CoCrVO7 in #2 was studied in r2SCAN+U, where its maximum local magnetic moment equals 2.83 μ_B, its magnetisation μ_0M equals 0.00 T and its min(E_non-FM) − E_FM equals -2 meV per magnetic atom.

Within r2SCAN+U, LiV2O4 in #227 is found to have a maximum local magnetic moment of 1.38 μ_B, a magnetisation μ_0M of 0.50 T and a min(E_non-FM) − E_FM of 9 meV per magnetic atom.

Within r²SCAN, Sr2BeMnN4 in Cmc21 is found to have a maximum local magnetic moment of 0.89 μ_B, a magnetisation μ_0M of 0.00 T and a min(E_non-FM) − E_FM of -2 meV per magnetic atom.

Within r2SCAN+U, MnMo2O7 in R-3 is found to have a maximum local magnetic moment of 4.19 μ_B, a magnetisation μ_0M of 0.00 T and a min(E_non-FM) − E_FM of -2.8 meV per magnetic atom.